Computed values

| compound | symmetry | system | method | E$_{vac}$ − E$_{CBM}$ [eV] |
|---|---|---|---|---|
| Cd$_{2}$Zn$_{3}$S$_{4}$Se | No. 119 | (100) slab, film thickness 3.9 Å | N12 | 3.24 |
| TaMoSe$_{4}$ | No. 8 | 2D form, 2L | r²SCAN+D3(BJ) | 5.35 |
| GeSi5 | P21/m | (010) surface, 7.7 Å film, hydrogen-capped | r²SCAN+rVV10 | 3.41 |
| Na$_{2}$TlPS$_{4}$ | No. 121 | (100) slab, film thickness 7.0 Å | HSE06 | 2.98 |
| MgZn$_{2}$Te$_{3}$ | No. 119 | (100) slab, film thickness 10.9 Å | r2SCAN | 3.26 |
| CdZnS2 | I-42d | (110) surface, 4.0 Å film | HSE06 | 3.28 |
| ordered pyrite NaO$_{2}$ | - | (110) slab, film thickness 7.7 Å | PBEsol | 3.18 |
| Ca$_{2}$SnTe$_{3}$ | No. 71 | (100) slab, film thickness 8.9 Å | PBEsol | 3.06 |
| CaCl2 | - | (101) film, about 14 Å thick, with Br for the outermost Cl | HSE06 | 2.02 |
| KP | No. 19 | (100) slab, film thickness 15.0 Å | HSE06 | 2.48 |
| WSSe | Pnnm | sheet, 1 layer | r²SCAN+D3(BJ) | 3.72 |
| NaGaO$_{2}$ | No. 122 | (110) slab, film thickness 7.3 Å | PBEsol | 3.32 |